1. a-SiO2 (4.1 OH/nm²), tetrakis(ethylmethylamido)hafnium adsorbed, 1.45 nm² surface unit cell: transition-state theory on r²SCAN+rVV10 (remark: not checked against measurements; one patch of a glass that a learned potential made; the slab has a lower form) Arrhenius E_des for intact molecular desorption at 250 °C 1.35 eV, log10(A_des / s⁻¹) for molecular desorption at 250 °C 21.9, log10 of the rate coefficient for molecular desorption in s⁻¹ at 150 °C 5.9, log10 of the rate coefficient for molecular desorption in s⁻¹ at 250 °C 8.9, log10 of the rate coefficient for molecular desorption in s⁻¹ at 350 °C 11.0, log10 of the rate coefficient for molecular desorption in s⁻¹ at 450 °C 12.5